DFT results

Q: What does HISS give for interstitial H near the interface of SiO2 on Si(111) (0.1 Å into the amorphous SiO2 from interface 1, bonded to 2 Si at charge +1, bonded to 1 Si at charge -1) (remark: one site in one model; a metastable level in HSE06; the same calculation in HSE06 missed its lab check)?
A: The E(+1/0) − E$_V$, with E$_V$ of Si is 0.88 eV.